Calculated properties

| formula | space group | system | method | remark | ΔHf [eV per atom] |
|---|---|---|---|---|---|
| KScZr2O6 | Amm2, #38 | - | LAK | - | -3.4 |
| ScAlO3 | Pm-3m, #221 | - | DFT-PBEsol | - | -3.1 |
| K2AuAsCl6 | Fm-3m, #225 | - | DFT-PBEsol | - | -1.1 |
| CoPt3Ge2Si2 | P4mm, #99 | - | DFT-PBEsol | - | -0.5 |
| BiRuFe2O6 | R3, #146 | - | AM05 | doubtful: it includes the strain energy of another functional's geometry | -1.0 |
| Zr3C2N | P6_322, #182 | - | r2SCAN+D3(BJ)-ATM | doubtful: it includes the strain energy of another functional's geometry | -1.2 |
| TaNbSb2O10 | Pm, #6 | - | DFT-r2SCAN | doubtful: it includes the strain energy of another functional's geometry | -2.2 |
| Nd3Pr2Mn19B6 | P6/mmm, #191 | - | DFT-PBE | - | -0.1 |
| Bi4PO4I | C2/m, #12 | - | PBE+D3 | - | -0.7 |
| In7P4As2Sb | Cm | - | PBE+D3(BJ) | - | -0.1 |
| Sn4S7Se | R3m, #160 | - | DFT-PBEsol | - | -0.4 |
| MgP2Cr2O10 | P1 | - | DFT-PBE | - | -2.2 |
| CdCrTe2 | R3m, #160 | - | PET-OMat-S (machine-learned potential) | - | -0.1 |
| CdCoC2S6 | R-3, #148 | - | PET-OMat-S (machine-learned potential) | - | 0.1 |
| Fe4ZnB4Si | Cmmm, #65 | FM ordering | LAK | doubtful: it includes the strain energy of another functional's geometry | 0.1 |
| LiNiGa2 | Fm-3m, #225 | - | DFT-PBE | - | -0.4 |